Computed values

We ran DD-PBE0 on HSE06 geometries on Hf on Al's site next to a vacancy of Al in α-Al2O3 in R-3c (charge +2, spin 2, about C1 symmetry, nucleus: Hf with 6 O at 1.93 to 2.22 Å, part of the defect, 4.4 Å from the atom with the most spin) (remark: the ground state is unsure; the isotropic part lacks core polarization) and found that its isotropic hyperfine coupling constant of ¹⁷⁷Hf is -0.72 MHz and its ¹⁷⁷Hf anisotropic hyperfine parameter b (A∥ = a + 2b) is 0.06 MHz. When F replacing O adjacent to Sc replacing Hf in monoclinic HfO2 (charge +1, spin 1/2, on the O site with 3 Hf at a mean 2.08 Å, about C1 symmetry, nucleus: Hf with 7 O at 2.04 to 2.23 Å, 2.23 Å from the atom with the most spin) is calculated with DFT-HSE06 (remark: the isotropic part lacks core polarization), the isotropic hyperfine coupling constant of ¹⁷⁷Hf is -14.5 MHz and the ¹⁷⁷Hf anisotropic hyperfine parameter b (A∥ = a + 2b) is -0.64 MHz. When Sc replacing Hf adjacent to Y replacing Zr in HfZrO4 in Pc, #7 (polar orthorhombic phase, Hf and Zr in alternate (001) planes, charge -1, spin 1/2, about C1 symmetry, nucleus: Hf with 7 O at 2.03 to 2.26 Å, 4.55 Å from the atom with the most spin) is calculated with DFT-HSE06 (remark: this charge is never the stable one; the isotropic part lacks core polarization), the isotropic hyperfine coupling constant of ¹⁷⁷Hf is 4.32 MHz and the ¹⁷⁷Hf anisotropic hyperfine parameter b (A∥ = a + 2b) is 1.61 MHz. We ran DFT-HSE06 on B replacing Si adjacent to an interstitial H atom in zircon-type HfSiO4 (charge -1, spin 1/2, about C1 symmetry, nucleus: Hf with 8 O at 2.10 to 2.35 Å, 3.41 Å from the atom with the most spin) (remark: this charge is never the stable one; the isotropic part lacks core polarization) and found that its isotropic hyperfine coupling constant of ¹⁷⁷Hf is 28.3 MHz and its ¹⁷⁷Hf anisotropic hyperfine parameter b (A∥ = a + 2b) is 1.26 MHz.